Simulation summary

formula	space group	functional	calculated least direct gap [eV]	calculated band gap with spin-orbit coupling [eV]
Ca4SbS2	Cmcm, No. 63	HSE06	0.90	0.71